Compound & Symmetry & System & expt. & Theory & Remark & Result \\
\hline
hexagonal TiSiC$_{2}$(10$\bar{1}$0) surface & P6$_{3}$mc & thickness t = 8.4 Å & - & LDA & doubtful: it includes the strain energy of another functional's geometry & surface energy σ 2.31 J/m2 \\
monoclinic ZrSn$_{2}$S$_{6}$ & C2/m & two-dimensional crystal, 2 layers thick & - & HSE06@PBE & - & calculated direct gap E$_{g}$,dir 2.297 eV \\
rhombohedral Hf$_{2}$Zr$_{2}$N$_{3}$(11$\bar{2}$0) surface & R3m & thickness t = 8.1 Å & - & GGA-PBE & - & electronic DOS in a window of about ±0.2 eV centered on the Fermi energy 0.598 states/eV per atom \\
Mg3P2 & Pn-3m & (111) surface, 6.9 Å film & - & PET-OMAD-S+D3(BJ) (machine-learned potential) & - & surface energy σ 0.71 J/m2 \\
CoNiGeSi & Pmn21 & neutral Si-on-Ge antisite, 32-atom cell & - & GGA-PBE & - & electronic DOS in a window of about ±0.4 eV centered on the Fermi energy 0.373 states/eV per atom \\
HgTe & F-43m & - & a = 6.462 Å (zincblende, 300 K), density 8.08 g/cm³ (zincblende) & GGA-PBEsol & - & unit-cell parameter a 6.510 Å; mass density 7.902 g/cm^3; mean nearest-neighbor separation 2.819 Å; avg. distance from Te to its 4 NNs 2.819 Å \\
orthorhombic zinc germanium nitride(100) surface & Pna2$_{1}$ & thickness t = 10.8 Å & - & MACE-MPA-0 (machine-learned potential) & - & surface energy σ 1.51 J/m2 \\
monoclinic TaNb$_{3}$N$_{4}$ & Cm & point defect $\mathrm{C_{N}}$ (next to 6 Nb), substitution level 1/12 & - & r²SCAN & - & substitution energy E$_{sub}$ 1.94 eV \\